{"compound": "isolated system of one neutral silicon atom and one neutral rubidium atom", "system": "lowest electronic state found, the interaction energy over the bare nuclei's repulsion", "method": "scalar-relativistic r2SCAN", "remark": "not checked against measurements", "screening function Φ(R = 0.2 Å)": 0.261, "screening function Φ(R = 0.25 Å)": 0.202, "screening function Φ(R = 0.3 Å)": 0.158, "screening function Φ(R = 0.35 Å)": 0.126, "screening function Φ(R = 0.4 Å)": 0.103, "screening function Φ(R = 0.45 Å)": 0.0862}
{"compound": "an isolated pair of neutral F and Ar atoms", "system": "lowest electronic state found, the interaction energy over the bare nuclei's repulsion", "method": "scalar-relativistic r2SCAN", "remark": "not checked against measurements", "screening function Φ(R = 2.4 Å)": -9.69e-05}
{"compound": "isolated system of one neutral calcium atom and one neutral selenium atom", "system": "lowest electronic state found, the interaction energy over the bare nuclei's repulsion", "method": "scalar-relativistic r2SCAN", "remark": "not checked against measurements", "screening function Φ(R = 1.2 Å)": 0.00631, "screening function Φ(R = 1.3 Å)": 0.00459, "screening function Φ(R = 1.4 Å)": 0.00330, "screening function Φ(R = 1.5 Å)": 0.00233, "screening function Φ(R = 1.6 Å)": 0.00154, "screening function Φ(R = 1.8 Å)": 0.000364}
{"compound": "isolated system of one neutral helium atom and one neutral selenium atom", "system": "lowest electronic state found, the interaction energy over the bare nuclei's repulsion", "method": "scalar-relativistic r2SCAN", "remark": "not checked against measurements", "screening function Φ(R = 0.3 Å)": 0.174, "screening function Φ(R = 0.35 Å)": 0.142, "screening function Φ(R = 0.4 Å)": 0.118, "screening function Φ(R = 0.45 Å)": 0.0998, "screening function Φ(R = 0.5 Å)": 0.0842, "screening function Φ(R = 0.6 Å)": 0.0587}
{"compound": "isolated system of one neutral molybdenum atom and one neutral tantalum atom", "system": "lowest electronic state found, the interaction energy over the bare nuclei's repulsion", "method": "scalar-relativistic r2SCAN", "remark": "not checked against measurements; lacks spin-orbit coupling, which matters here", "screening function Φ(R = 1.8 Å)": -6.61e-05, "screening function Φ(R = 2 Å)": -0.000150}
{"compound": "an isolated pair of neutral Tc and Hg atoms", "system": "lowest electronic state found, the interaction energy over the bare nuclei's repulsion", "method": "scalar-relativistic r2SCAN", "remark": "not checked against measurements", "screening function Φ(R = 0.4 Å)": 0.0631, "screening function Φ(R = 0.45 Å)": 0.0495, "screening function Φ(R = 0.5 Å)": 0.0392, "screening function Φ(R = 0.6 Å)": 0.0259, "screening function Φ(R = 0.7 Å)": 0.0175, "screening function Φ(R = 0.8 Å)": 0.0118}
{"compound": "isolated system of one neutral indium atom and one neutral rhenium atom", "system": "lowest electronic state found, the interaction energy over the bare nuclei's repulsion", "method": "scalar-relativistic r2SCAN", "remark": "not checked against measurements; lacks spin-orbit coupling, which matters here", "screening function Φ(R = 1.8 Å)": 0.000293, "screening function Φ(R = 2 Å)": 9.22e-05, "screening function Φ(R = 2.2 Å)": -4.1e-06, "screening function Φ(R = 2.4 Å)": -4.52e-05}
{"compound": "isolated system of one neutral silicon atom and one neutral bismuth atom", "system": "lowest electronic state found, the interaction energy over the bare nuclei's repulsion", "method": "scalar-relativistic r2SCAN", "remark": "not checked against measurements; lacks spin-orbit coupling, which matters here", "screening function Φ(R = 1 Å)": 0.00866, "screening function Φ(R = 1.1 Å)": 0.00621, "screening function Φ(R = 1.2 Å)": 0.00448, "screening function Φ(R = 1.3 Å)": 0.00323, "screening function Φ(R = 1.4 Å)": 0.00229, "screening function Φ(R = 1.5 Å)": 0.00157}
{"compound": "isolated system of one neutral bromine atom and one neutral yttrium atom", "system": "lowest electronic state found, the interaction energy over the bare nuclei's repulsion", "method": "scalar-relativistic r2SCAN", "remark": "not checked against measurements", "screening function Φ(R = 1.3 Å)": 0.00370, "screening function Φ(R = 1.4 Å)": 0.00271, "screening function Φ(R = 1.5 Å)": 0.00189, "screening function Φ(R = 1.6 Å)": 0.00125, "screening function Φ(R = 1.8 Å)": 0.000389, "screening function Φ(R = 2 Å)": -0.000116}
{"compound": "isolated system of one neutral fluorine atom and one neutral manganese atom", "system": "lowest electronic state found, the interaction energy over the bare nuclei's repulsion", "method": "scalar-relativistic r2SCAN", "remark": "not checked against measurements", "screening function Φ(R = 1.5 Å)": -0.00150}
{"compound": "isolated system of one neutral boron atom and one neutral potassium atom", "system": "lowest electronic state found, the interaction energy over the bare nuclei's repulsion", "method": "scalar-relativistic r2SCAN", "remark": "not checked against measurements", "screening function Φ(R = 2.2 Å)": -0.00104}
{"compound": "isolated system of one neutral fluorine atom and one neutral rhenium atom", "system": "lowest electronic state found, the interaction energy over the bare nuclei's repulsion", "method": "scalar-relativistic r2SCAN", "remark": "not checked against measurements", "screening function Φ(R = 0.5 Å)": 0.0506, "screening function Φ(R = 0.6 Å)": 0.0328, "screening function Φ(R = 0.7 Å)": 0.0211}
{"compound": "an isolated pair of neutral He and I atoms", "system": "lowest electronic state found, the interaction energy over the bare nuclei's repulsion", "method": "scalar-relativistic r2SCAN", "remark": "not checked against measurements", "screening function Φ(R = 1.4 Å)": 0.00589, "screening function Φ(R = 1.5 Å)": 0.00456, "screening function Φ(R = 1.6 Å)": 0.00353, "screening function Φ(R = 1.8 Å)": 0.00210, "screening function Φ(R = 2 Å)": 0.00122, "screening function Φ(R = 2.2 Å)": 0.000691}
{"compound": "isolated system of one neutral neon atom and one neutral xenon atom", "system": "lowest electronic state found, the interaction energy over the bare nuclei's repulsion", "method": "scalar-relativistic r2SCAN", "remark": "this method missed its lab check on noble gases' repulsion below 80 eV", "screening function Φ(R = 1.1 Å)": 0.00884, "screening function Φ(R = 1.2 Å)": 0.00652, "screening function Φ(R = 1.3 Å)": 0.00496, "screening function Φ(R = 1.4 Å)": 0.00386, "screening function Φ(R = 1.5 Å)": 0.00304, "screening function Φ(R = 1.6 Å)": 0.00241}
{"compound": "isolated system of one neutral technetium atom and one neutral silver atom", "system": "lowest electronic state found, the interaction energy over the bare nuclei's repulsion", "method": "scalar-relativistic r2SCAN", "remark": "not checked against measurements; r2SCAN's free Tc atom has a configuration that isn't the lowest in CCSD(T)", "screening function Φ(R = 1.1 Å)": 0.00490, "screening function Φ(R = 1.2 Å)": 0.00344, "screening function Φ(R = 1.3 Å)": 0.00242, "screening function Φ(R = 1.4 Å)": 0.00171, "screening function Φ(R = 1.5 Å)": 0.00120, "screening function Φ(R = 1.6 Å)": 0.000819}
{"compound": "isolated system of one neutral tin atom and one neutral barium atom", "system": "lowest electronic state found, the interaction energy over the bare nuclei's repulsion", "method": "scalar-relativistic r2SCAN", "remark": "not checked against measurements", "screening function Φ(R = 0.8 Å)": 0.0153, "screening function Φ(R = 0.9 Å)": 0.0109, "screening function Φ(R = 1 Å)": 0.00780, "screening function Φ(R = 1.1 Å)": 0.00565, "screening function Φ(R = 1.2 Å)": 0.00417, "screening function Φ(R = 1.3 Å)": 0.00313}
{"compound": "isolated system of one neutral barium atom and one neutral osmium atom", "system": "lowest electronic state found, the interaction energy over the bare nuclei's repulsion", "method": "scalar-relativistic r2SCAN", "remark": "not checked against measurements", "screening function Φ(R = 0.9 Å)": 0.00762, "screening function Φ(R = 1 Å)": 0.00529, "screening function Φ(R = 1.1 Å)": 0.00363}
{"compound": "isolated system of one neutral carbon atom and one neutral lead atom", "system": "lowest electronic state found, the interaction energy over the bare nuclei's repulsion", "method": "scalar-relativistic r2SCAN", "remark": "not checked against measurements; lacks spin-orbit coupling, which matters here", "screening function Φ(R = 1.4 Å)": 0.00140, "screening function Φ(R = 1.5 Å)": 0.000671, "screening function Φ(R = 1.6 Å)": 0.000176, "screening function Φ(R = 1.8 Å)": -0.000511, "screening function Φ(R = 2 Å)": -0.000826}
{"compound": "isolated system of one neutral gold atom and one neutral thallium atom", "system": "lowest electronic state found, the interaction energy over the bare nuclei's repulsion", "method": "scalar-relativistic r2SCAN", "remark": "not checked against measurements; lacks spin-orbit coupling, which matters here", "screening function Φ(R = 1.2 Å)": 0.00213, "screening function Φ(R = 1.3 Å)": 0.00151, "screening function Φ(R = 1.4 Å)": 0.00107, "screening function Φ(R = 1.5 Å)": 0.000738, "screening function Φ(R = 1.6 Å)": 0.000496, "screening function Φ(R = 1.8 Å)": 0.000192}
{"compound": "an isolated pair of neutral Ru and Te atoms", "system": "lowest electronic state found, the interaction energy over the bare nuclei's repulsion", "method": "scalar-relativistic r2SCAN", "remark": "not checked against measurements", "screening function Φ(R = 0.35 Å)": 0.0930, "screening function Φ(R = 0.4 Å)": 0.0732, "screening function Φ(R = 0.45 Å)": 0.0594, "screening function Φ(R = 0.5 Å)": 0.0491, "screening function Φ(R = 0.6 Å)": 0.0337, "screening function Φ(R = 0.7 Å)": 0.0226}
{"compound": "an isolated pair of neutral Ge and Xe atoms", "system": "lowest electronic state found, the interaction energy over the bare nuclei's repulsion", "method": "scalar-relativistic r2SCAN", "remark": "not checked against measurements", "screening function Φ(R = 0.7 Å)": 0.0235, "screening function Φ(R = 0.8 Å)": 0.0164, "screening function Φ(R = 0.9 Å)": 0.0114, "screening function Φ(R = 1 Å)": 0.00808, "screening function Φ(R = 1.1 Å)": 0.00588, "screening function Φ(R = 1.2 Å)": 0.00436}
{"compound": "an isolated pair of neutral Al and As atoms", "system": "lowest electronic state found, the interaction energy over the bare nuclei's repulsion", "method": "scalar-relativistic r2SCAN", "remark": "not checked against measurements", "screening function Φ(R = 1.8 Å)": 8.72e-05, "screening function Φ(R = 2 Å)": -0.000486, "screening function Φ(R = 2.2 Å)": -0.000777}
{"compound": "isolated system of one neutral gold atom and one neutral mercury atom", "system": "lowest electronic state found, the interaction energy over the bare nuclei's repulsion", "method": "scalar-relativistic r2SCAN", "remark": "not checked against measurements", "screening function Φ(R = 1 Å)": 0.00417, "screening function Φ(R = 1.1 Å)": 0.00296, "screening function Φ(R = 1.2 Å)": 0.00211, "screening function Φ(R = 1.3 Å)": 0.00149, "screening function Φ(R = 1.4 Å)": 0.00106, "screening function Φ(R = 1.5 Å)": 0.000739}
{"compound": "isolated system of one neutral boron atom and one neutral argon atom", "system": "lowest electronic state found, the interaction energy over the bare nuclei's repulsion", "method": "scalar-relativistic r2SCAN", "remark": "not checked against measurements", "screening function Φ(R = 0.07 Å)": 0.625, "screening function Φ(R = 0.1 Å)": 0.530, "screening function Φ(R = 0.125 Å)": 0.467, "screening function Φ(R = 0.15 Å)": 0.416, "screening function Φ(R = 0.2 Å)": 0.338, "screening function Φ(R = 0.25 Å)": 0.275}